DFT results

When SrPdIn [Pnma] is calculated with r²SCAN+rVV10, the density is 6.99 g cm⁻³, the energy relative to the most stable decomposition products is -16 meV/atom, the cohesive energy is 3.73 eV/atom and the density of states at the Fermi level is 0.48 per eV per atom.

When La2AuZn3 [No. 69] is calculated with r2SCAN meta-GGA, the density is 8.07 g cm⁻³, the energy relative to the most stable decomposition products is 15 meV/atom, the cohesive energy is 3.16 eV/atom and the density of states at the Fermi level is 0.77 per eV per atom.

We ran r2SCAN meta-GGA on HfWSi [No. 62] and found that its density is 13.17 g cm⁻³, its energy relative to the most stable decomposition products is -35 meV/atom, its cohesive energy is 7.02 eV/atom and its density of states at the Fermi level is 0.36 per eV per atom.

When orthorhombic SmCrO3 is calculated with r²SCAN+U, the density is 7.34 g cm⁻³ and the energy relative to the most stable decomposition products is -99 meV/atom. In experiments on it, the density is 7.352 g/cm³ (perovskite, from unit-cell volume).

We ran r²SCAN+rVV10 on ordered Mg0.75Zn0.25S [No. 215] and found that its density is 2.55 g cm⁻³, its energy relative to the most stable decomposition products is 54 meV/atom and its cohesive energy is 3.89 eV/atom.

When AlAsO3 [No. 148] is calculated with r²SCAN+rVV10, the density is 4.04 g cm⁻³, the energy relative to the most stable decomposition products is 1 meV/atom and the cohesive energy is 5.41 eV/atom.

When La4N [No. 221] (NM calculation) is calculated with r2SCAN meta-GGA, the density is 6.57 g cm⁻³, the cohesive energy is 4.64 eV/atom and the density of states at the Fermi level is 1.059 per eV per atom.

We ran r2SCAN meta-GGA on Hf4N [No. 221] (NM calculation) and found that its density is 13.32 g cm⁻³, its cohesive energy is 6.81 eV/atom and its density of states at the Fermi level is 0.858 per eV per atom.

When CuGe2N3 [No. 36] is calculated with r2SCAN meta-GGA, the density is 6.19 g cm⁻³ and the cohesive energy is 4.36 eV/atom.

When NbV2C [No. 194] is calculated with r2SCAN meta-GGA, the density is 6.72 g cm⁻³, the energy relative to the most stable decomposition products is 142 meV/atom, the cohesive energy is 6.15 eV/atom and the density of states at the Fermi level is 0.91 per eV per atom.

We ran r2SCAN meta-GGA on CdNi4O8 [No. 166] and found that its density is 5.22 g cm⁻³, its energy relative to the most stable decomposition products is 4 meV/atom, its cohesive energy is 4.30 eV/atom and its density of states at the Fermi level is 0.07 per eV per atom.

We ran r2SCAN meta-GGA on CaAl2 [Imma] and found that its density is 2.30 g cm⁻³, its energy relative to the most stable decomposition products is 32 meV/atom, its cohesive energy is 3.42 eV/atom and its density of states at the Fermi level is 0.31 per eV per atom. As measured, CaAl2 (Fd-3m) has a density of 2.405 g/cm³ (X-ray density).

When Ca2Pd2Sn [No. 43] is calculated with r2SCAN meta-GGA, the density is 5.91 g cm⁻³, the energy relative to the most stable decomposition products is -5 meV/atom, the cohesive energy is 3.93 eV/atom and the density of states at the Fermi level is 0.20 per eV per atom.

We ran r2SCAN meta-GGA on Mn4FeAl5 [No. 83] and found that its density is 4.98 g cm⁻³, its energy relative to the most stable decomposition products is 0 meV/atom, its cohesive energy is 3.87 eV/atom and its density of states at the Fermi level is 0.45 per eV per atom.

We ran r2SCAN meta-GGA on Tb3Cu2Ge4 [No. 12] and found that its density is 8.38 g cm⁻³, its energy relative to the most stable decomposition products is -16 meV/atom and its density of states at the Fermi level is 0.37 per eV per atom.

We ran r2SCAN meta-GGA on arsenopyrite-type CoSb2 and found that its density is 8.34 g cm⁻³, its energy relative to the most stable decomposition products is 36 meV/atom, its cohesive energy is 3.36 eV/atom and its density of states at the Fermi level is 0.11 per eV per atom. As measured, it has a density of 8.37 g/cm³ (arsenopyrite, 298 K).

We ran r2SCAN meta-GGA on CdZn4S5 [Cmc21] and found that its density is 4.30 g cm⁻³, its energy relative to the most stable decomposition products is 8 meV/atom and its cohesive energy is 3.10 eV/atom.

We ran r²SCAN+rVV10 on BaSbF5 [No. 57] and found that its density is 4.95 g cm⁻³, its energy relative to the most stable decomposition products is -67 meV/atom and its cohesive energy is 4.66 eV/atom.

We ran HSE06 hybrid DFT on TlSr8Cu15O16 [No. 5] (NM calculation) and found that its density is 5.69 g cm⁻³.

We ran r2SCAN meta-GGA on Sc16TiGe15O56 [No. 166] and found that its density is 5.13 g cm⁻³, its energy relative to the most stable decomposition products is 7 meV/atom and its cohesive energy is 6.07 eV/atom.

When Mg2InTaO6 [R3] is calculated with r2SCAN meta-GGA, the density is 6.49 g cm⁻³, the energy relative to the most stable decomposition products is 43 meV/atom and the cohesive energy is 5.82 eV/atom.

We ran r2SCAN meta-GGA on Sc4Ga2O9 [No. 14] and found that its density is 4.33 g cm⁻³, its energy relative to the most stable decomposition products is 92 meV/atom and its cohesive energy is 6.33 eV/atom.

We ran r2SCAN meta-GGA on IrTaO4 [No. 109] and found that its density is 10.66 g cm⁻³, its energy relative to the most stable decomposition products is 95 meV/atom and its cohesive energy is 6.47 eV/atom.

We ran r2SCAN meta-GGA on NaMo3Te3 [No. 176] and found that its density is 6.54 g cm⁻³, its energy relative to the most stable decomposition products is -59 meV/atom and its cohesive energy is 4.04 eV/atom.